[r2SCAN] an extra Sr atom in amorphous SiO2, charge +2, mean over cells' lowest sites (remark: a learned potential made the glass): Bader effective charge of Sr, positive for electron loss = 1.75 e, total magnetic moment = 0 μ_B